| crystal | system | functional | remark | W 4f7/2 core-electron binding energy (CEBE) from EF on a scale anchored to one measured line [eV] | ΔBE(W 4f7/2) vs. the substrate peak [eV] | W 4f7/2 CLS in the initial-state approximation, relative to the substrate peak [eV] | W 4f7/2 final-state shift vs. the substrate line [eV] |
|---|---|---|---|---|---|---|---|
| bare W(110) | surface W atom (bonded to 10 W, and to 2 C and Mo of the adsorbate; level with the adsorbate-free surface's top heavy atom) beside the adsorbed product of the step Mo(CO)6 → Mo(CO)5* + CO*, coverage 0.88 per nm² | r2SCAN ΔSCF on r2SCAN+rVV10 geometries | its lab check passed, but had no case like this; the product may have lower forms | 31.03 | -0.36 | -0.30 | -0.06 |